First-principles data

## orthorhombic Bi$_2$ZnBa$_2$ (space group Ibam, no. 72), +2.4% uniaxial strain along [010], other dimensions held
HSE06 results
mean NN distance: 3.099 Å
shortest Ba nearest-neighbour distance: 3.433 Å
maximum first-shell bond length around barium: 3.747 Å